First-principles data

formula & symmetry & case & functional & remark & result \\
\hline
sinoite (disilicon dinitride oxide) & - & Sc substituting for Si ($\mathrm{Sc_{Si}}$), charge +1, spin 1, about C1 symmetry, nucleus: Si with 1 O at 1.61 Å and 3 N at 1.71 to 1.75 Å, 1.75 Å from the atom with the most spin & HSE06 & the isotropic part lacks core polarization & eigenvalue of A(²⁹Si) closest to zero 13.7 MHz; median-magnitude eigenvalue of A(²⁹Si) 14.2 MHz; largest-magnitude principal value of the ²⁹Si hyperfine tensor 14.4 MHz \\
H-terminated Ge(111) with one H per top-layer Ge atom & - & etch step I(g) → I (on its neighbour Ge), with the surface's Ge-Ge parted (the first reaction of I• near the Ge-Ge back bond of (*Ge)GeI3; once the site has reacted with 2 HI), 1.25 nm² surface cell & HSE06-D3(BJ)//r²SCAN+rVV10 & not checked against measurements; its electronic state is in doubt; without the halogen atom's spin-orbit coupling & reaction energy from the separated reactants to the product -1.03 eV \\
m-zirconia & - & Cd substituting for Zr ($\mathrm{Cd_{Zr}}$), total magnetic moment 1 μB for q = -1 and 0 μB for q = -2 & DD-r²SCAN & one charge is never the lowest (negative U); such values missed their lab check & 0 K emission peak width (FWHM) for capture of a CBM electron by the -1 charge state 0.60 eV \\
cobalt disilicide & Fm-3m & vacancy-assisted Ir migration, starting from Ir_Si + V_Si, lowest-energy pair with Ir moved to the Co site & RPBE on r²SCAN geometries & not checked against measurements; an upper bound; a lower path may be missing; activation energies built on it missed their lab check & barrier to long-range 3D migration 2.11 eV; highest transition-state energy among the impurity hops, referenced to the ground-state impurity–vacancy complex 1.02 eV \\
bare α-Al2O3(0001) & - & C atom (bonded to 3 F and C; one of 2 alike) of intact adsorbed hexafluoroacetylacetone (enol), coverage 0.73 per nm² & r²SCAN ΔSCF on r²SCAN+rVV10 geometries & not checked against measurements; at best metastable, as a reacted form is lower; a bond of the surface opens; less sure, as electrons probably drifted into a level that the hole pulls down & core-level C 1s binding-energy shift relative to C bonded to 3 F and C in gaseous Hhfac, a mean over 2 such atoms -0.93 eV; final-state (screening) part of the C 1s shift (relative to C bonded to 3 F and C in gaseous Hhfac, a mean over 2 such atoms) -1.22 eV \\
zircon-type hafnium silicate & - & B substituting for Si next to an O vacancy ($\mathrm{B_{Si}}$–$\mathrm{V_{O}}$), charge +2, spin 1/2, about Cs symmetry, nucleus: O with 1 B at 1.41 Å and 1 Hf at 2.25 Å, with the most spin & PBEsol on HSE06 geometries & - & isotropic hyperfine parameter a for ¹⁷O -22.4 MHz; anisotropic ¹⁷O hyperfine coupling constant b (A∥ = a + 2b) -74.0 MHz; ¹⁷O NQCC -3.81 MHz; N↑ − N↓ in the atom's Voronoi cell 0.477 electrons \\
platinum on the silicon site near the Si$_4$O$_5$N$_2$/silicon(001) interface & - & at a depth of 3.4 Å in the Si from interface 1 & HSE06 & one site in one model; shallow levels aren't counted & preferred charge state for a Fermi level at the Si valence-band edge 1 e; equilibrium charge state at E$_F$ = E$_C$ in Si -1 e \\
amorphous indium zinc oxide with an atomic In:Zn ratio of 1:2 & - & O atom (bonded to 3 In and 1 Zn; 3.39 Å from the defect) at interstitial H (charge -1; as a hydroxyl; nearest metals Zn at 2.4 Å, Zn at 2.4 Å, In at 2.6 Å, In at 2.7 Å and Zn at 2.7 Å) & HSE06 on r²SCAN geometries & such values missed their lab check; a learned potential made the glass; it may ionize in a larger cell; metals trap two of the electrons, and in HSE06 such forms are almost never as stable as charge +1; includes a lasting rearrangement of the glass; the sign means little, as η is near 1 & ¹⁷O C_Q 2.32 MHz \\
low quartz (silica) & - & P substituting for Si next to P substituting for Si ($\mathrm{P_{Si}}$–$\mathrm{P_{Si}}$), total magnetic moment 1 μB for q = -1 and 0 μB for q = -2, metastable configuration at q = -1 & HISS & one charge is never the lowest (negative U); such values missed their lab check & reorganization energy in charge state -1, from the optimized geometry of charge state -2 1.88 eV; reorganization energy in charge state -2, from the optimized geometry of charge state -1 2.01 eV \\
clean (-111) face of HfO$_2$ in the monoclinic phase & - & reacted PCl3 (split into Cl2P (on Hf and O) and Cl (on Hf)), adsorbed at an areal density of 0.76/nm² & r²SCAN on r²SCAN+rVV10 geometries & other products may be lower & ΔE$_{vac}$ relative to the adsorbate-free surface 0.08 eV \\
pristine rutile SnO$_2$(110) & - & etch step *OH + *OH → *O + H2O(g) (H2O forming from OH and a neighbouring OH; once the site has reacted with 2 HCl), 1.29 nm² surface cell & transition-state theory on HSE06-D3(BJ)//r²SCAN+rVV10 & not checked against measurements; sensitive to the slab's thickness; the initial surface may have a lower form; the products lie above the transition state & log10 of the barrier-crossing rate constant in s⁻¹ at 25 °C -24.3; log10 of the barrier-crossing rate constant in s⁻¹ at 250 °C -8.1; log10 of the barrier-crossing rate constant in s⁻¹ at 600 °C 0.6 \\
fluorinated anatase TiO$_2$ (001) surface (4.7 terminal F/nm²) with 6.2 HF/nm² adsorbed & - & removal of one surface atom as H2O(g), 1.28 nm² surface cell & HSE06//r²SCAN+rVV10 & not checked against measurements; a rebuilt layer, which a real surface needn't reach; an upper bound & E$_{rem}$, lowest value among the sites found, any ligands sourced from the surface 0.79 eV \\
Si–H bond cleavage in SiF$_3$-H by NH$_2$O⁻ in aqueous solution & - & microsolvated by 3 extra waters, 1 mol/L etchant, associative route & ωB97M-V/C-PCM//B3LYP-D4 & this method missed its lab check & Gibbs energy of the fourth transition state relative to the separated reactants (Si-H breaks and H transfer, 25 °C) -38.7 kJ/mol; Gibbs energy ΔG of the post-reactive complex relative to the reactants at infinite separation (25 °C) -166.7 kJ/mol \\
palladium monosilicide & Pnma & isolated [010] nanowire with a diameter of 0.87 nm, made, modeled as a periodic Pd$_7$Si$_7$ cell of 14 atoms & PBEsol on rescaled r²SCAN geometries & this method missed its lab check on elements' work functions & Φ 4.59 eV \\
interstitial C at the coincidence interface of Si-terminated CoSi2(111) with N-terminated wurtzite AlN(000-1) & - & interfacial solute density of one atom per 1.10 nm², 9:13 surface cells in coincidence at 13.9°, AlN side strained by 0.7% and 0.7% & RPBE & the same calculation in r2SCAN missed its lab check; an idealized interface, with no sites tried inside the AlN; it's nearly two separate defects in one place; on the faces it's nearly two separate defects; the conductor would break within itself first & Rice-Wang change in work of separation per solute atom, solute on the CoSi$_2$ fracture surface (negative if embrittling) 0.80 eV \\
amorphous indium gallium oxide with an atomic In:Ga ratio of 1:5 & - & O atom (bonded to 1 In and 2 Ga at 1.84 to 2.17 Å), defect-free, melt-quenched sample 5 & r²SCAN with semicore states & such values missed their lab check; a learned potential made the glass & ¹⁷O C_Q 4.66 MHz \\
Mg3CdTe4 & P-43m & interstitial B, an ordered alloy & r²SCAN+rVV10 with HSE06 band edges & a lower state may be missing; such peaks were too low in GaN & emission peak energy for radiative hole capture in charge state 0 0.86 eV \\
hexagonal lanthanum oxide & - & Co substituting for La ($\mathrm{Co_{La}}$), charge +2, spin 3, about Cs symmetry, nucleus: La with 7 O at 2.32 to 2.77 Å, 3.38 Å from the atom with the most spin, mean of 2 alike & PBEsol on HSE06 geometries & hardly checked against measurements for such a metal; a lower, rearranged state exists; not a gapped ground state in this method; the isotropic part lacks core polarization & isotropic HFCC for lanthanum-139 5.19 MHz; lanthanum-139 axial hyperfine parameter b (with A∥ = a + 2b) 2.23 MHz \\
amorphous form of In$_2$O$_3$ & - & In atom (neighbours O at 2.13, 2.16, 2.16, 2.21 and 2.22 Å; H at 1.89 Å; nearest metal In at 3.01 Å; 1.89 Å from the defect) at two interstitial H from a split H2 (charge 0; as one H on metal and a hydroxyl; the metals nearest to either H are In at 1.9 Å, In at 2.1 Å, In at 2.6 Å, In at 2.6 Å and In at 3.1 Å) & r2SCAN & such values missed their lab check, which had only other elements; a learned potential made the glass; includes a lasting rearrangement of the glass & ¹¹⁵In quadrupole coupling C_Q (eQV_zz/h) -139 MHz; electric field gradient asymmetry parameter 0.31 \\
unsupported 6-cation-layer Hf$_{0.5}$Zr$_{0.5}$O$_2$ (111) slab cleaved from the monoclinic P21/c phase & - & Hf and Zr in alternate planes, bare, doped with 1 La for Hf and 1 interstitial H per 49 Å² cell, dopants in the outermost cation layer & r²SCAN+rVV10 & not checked against measurements; the k-mesh can miss a band edge & dopant-side surface ionization potential 6.18 eV; ionization potential on the side away from the dopants 7.18 eV; surface electron affinity on the side of the slab closer to the dopants 1.88 eV; E$_{EA}$ at the face opposite the dopant side 2.88 eV; calculated E$_g$ (counting any surface states) 4.3 eV \\
Ga$_2$O$_3$(010) (β phase, clean surface) & - & band of the rock of CH3 bonded to Si (the highest in wavenumber of 3 such; 3 modes per cell) at the reacting site after the step SiMe3(NMe2) → SiMe3* + NMe2*, cell area 1.4 nm² & r²SCAN+rVV10 & not checked against measurements; the product may have lower forms & surface-normal component of the infrared intensity per cell 78 km/mol \\
titanium disilicide & Cmcm & boron trapped by the titanium vacancy, B with 3 Si and 3 Ti neighbors, host Si shifted off the regular lattice positions & RPBE on rescaled r²SCAN geometries & not checked against measurements & binding energy E$_b$ between the vacancy and the B interstitial (zero-point vibrations omitted, positive if binding is favourable) 0.81 eV; E$_b$(B–vacancy) for interstitial B (positive = bound, incl. r²SCAN ZPE) 0.85 eV \\
a-InGaZnO (In:Ga:Zn = 10:1:1) & - & In atom (neighbours O at 2.11, 2.13, 2.16 and 2.22 Å; nearest metal In at 3.13 Å; 1.75 Å from the defect) with the most spin in its sphere at an O vacancy (charge +1; the missing O was bonded to 2 In and 1 Ga; nearest metals In at 1.8 Å, In at 2.2 Å, Ga at 2.8 Å, In at 3.2 Å and In at 3.5 Å) & LAK on r²SCAN geometries & not checked against measurements; a learned potential made the glass; it may ionize in a larger cell; the isotropic part lacks core polarization; this form is never the stable one in HSE06 & ¹¹⁵In isotropic hyperfine coupling constant 4554 MHz; smallest-magnitude principal value of the ¹¹⁵In hyperfine tensor 4455 MHz; ¹¹⁵In hyperfine coupling tensor principal component (intermediate in magnitude) 4467 MHz; ¹¹⁵In A-tensor principal value (largest by absolute value) 4741 MHz \\
(0001)-oriented β-Si$_3$N$_4$ covered by NH$_2$ and NH species at respective areal densities of 6.0 and 6.0 per nm² & - & etch step (*N)2(*NH)Si(CH3) + HCl(g) → (*N)2(*NH)SiCl + CH4(g) (HCl replacing CH3), 1.50 nm² surface cell & r²SCAN+rVV10 & - & interatomic distance between the newly bonded Si and Cl atoms in the product 2.10 Å \\
MoCpN(CO) adsorbed on Mo(110) precovered with 10.7 O per nm² & - & surface cell area 1.12 nm² & rev-vdW-DF2 & this method missed its lab check on clean surfaces; the layer rearranges into a higher form than its reference, and a lower one may exist; the layer has a lower arrangement that the search missed & ΔE$_f$ (vs. Mo(s), CH$_4$(g), H$_2$O(g), NH$_3$(g), H$_2$(g)) 4.77 eV; ΔΔE_ads vs. clean surface (positive = weaker binding) 1.35 eV \\
a-InGaZnO (In:Ga:Zn = 1:4:1) & - & O atom (bonded to 1 In and 2 Ga; 2.98 Å from the defect) at interstitial H (charge -1; as a hydroxyl; nearest metals Zn at 2.3 Å, Ga at 2.3 Å, In at 2.5 Å, Ga at 2.8 Å and Ga at 3.0 Å) & HSE06 on r²SCAN geometries & such values missed their lab check; a learned potential made the glass; metals trap two of the electrons, and in HSE06 such forms are almost never as stable as charge +1 & ¹⁷O C_Q 5.11 MHz \\
FE Hf$_{0.5}$Zr$_{0.5}$O$_2$ (orthorhombic, Pca21, (001) orientation) contacted on both sides by HfN(001) electrodes shorted together & - & 8-cation-layer ordered-alloy film, NaCl-type HfN coherently strained to it, single domain, atomically abrupt interfaces, cubic fluorite as the polarization reference & TASK on r²SCAN+rVV10 geometries & the same calculation in r2SCAN+rVV10 missed its lab check; includes any change in the interface's bonding & change in electron barrier height on polarisation reversal (pointing away from the electrode minus towards it) 1.06 eV \\
h-boron nitride & P6$_3$/mmc & O substituting for N next to Si substituting for B ($\mathrm{O_{N}}$–$\mathrm{Si_{B}}$), at the measured lattice, charge 0, atom: Si with 2 N at 1.75 Å and 1 O at 1.91 Å, part of the defect & r2SCAN & - & ground-state Bader charge of Si 1.70 e \\
zinc telluride & - & As substituting for Zn ($\mathrm{As_{Zn}}$), N$_{defect}$ = 1e20 cm^-3, charge state +1, free-carrier scattering omitted & PBEsol (partly with r²SCAN force constants) + T-matrix and Boltzmann transport & the same calculation in r2SCAN missed its lab check on dopants that give free carriers; the defect's scattering is probably a little low; from a small supercell, whose images affect the defect strongly & average phonon-defect relaxation rate 1/τ at 0.5 THz, force-constant change only 0.65 ns⁻¹; average phonon-defect relaxation rate 1/τ at 1 THz, force-constant change only 37 ns⁻¹; average phonon-defect relaxation rate 1/τ at 1.5 THz, force-constant change only 47 ns⁻¹; average phonon-defect relaxation rate 1/τ at 2 THz, force-constant change only 29 ns⁻¹ \\
trivalent silicon defect bonded to three oxygen atoms near the SiO$_2$/Si(001) interface in model 3 & - & 3.6 Å into the amorphous SiO2 from interface 2, total charge 0, reaction: Si-H + NH3 → Si-NH2 + H2 & RPBE & one path at one site in one model; not checked against measurements & transition-state energy E$_{TS}$ referenced to the isolated neutral passivated dangling bond and NH$_3$(g) 1.88 eV \\
1T-HfS2 & P-3m1 & Se on S's site & r²SCAN+rVV10 with HSE06 band edges & - & only stable charge state q 0.00 e \\
bilayer of GaSe-type In2SSe (S-In-In-Se from the bottom) on InSe in AbbA BaaB stacking & - & stacking order: bottom → top, anions: uppercase, in-plane lattices: strained to match & rev-vdW-DF2 & not checked against measurements; sensitive to the choice of valence shells & interlayer gap Δz between the interfacial atomic planes 3.018 Å \\